Computed values

Calculations on the gas-phase dissociative ionization e⁻ + Ir(MeCp)(cod) → Ir(MeCp)⁺ + cod + 2 e⁻ (cod: 1,5-cyclooctadiene) with r²SCAN-D4//ωB97X-D3(BJ) (remark: not checked against measurements) yield a thermochemical threshold energy at 0 K of 11.66 eV.
Calculations on the gas-phase dissociative electron attachment e⁻ + InMe2(NiPr2) → InMe(NiPr2)⁻ + CH3 with B2GP-PLYP-D3(BJ)//ωB97X-D3(BJ) (remark: not checked against measurements) yield a thermochemical threshold energy at 0 K of 1.08 eV.
With B2GP-PLYP-D3(BJ)//ωB97X-D3(BJ), we obtain for the electron-impact fragmentation of RuF2Cl2 gas into the cation RuFCl2⁺ and the atomic anion F⁻ (remark: not checked against measurements; a ground state's spin is unsure) a thermochemical threshold energy at 0 K of 9.47 eV.
Calculations on the reaction SiHClBr(g) + e⁻ → SiClBr(g) + H⁻(g) with CCSD(T)//ωB97X-D3(BJ) (remark: not checked against measurements) yield a thermochemical threshold energy at 0 K of 1.28 eV.